Calculated properties

formula; symmetry; functional; net moment [μB per atom]
germanium(IV) sulfide; Pnma, orthorhombic; DFT (r2SCAN); 0.0